Computed values

## lanthanum oxytelluride (No. 139)
r2SCAN+rVV10 results
shear modulus: 38 GPa
Young's modulus: 99 GPa